- Sn6PAs3 (R-3m): PBEsol lattice constant a 9.338 Å, lattice constant c 11.66 Å, density 5.477 g/cm³, mean distance to the nearest neighbour 2.830 Å, shortest distance from P to its first shell of neighbours 2.804 Å, longest distance from P to its first shell of neighbours 2.804 Å
- ordered In0.5Ga0.5Te (P3m1): rev-vdW-DF2 lattice constant a 4.228 Å, lattice constant c 25.81 Å, density 5.483 g/cm³, mean distance to the nearest neighbour 2.709 Å, shortest distance from Ga to another atom 2.460 Å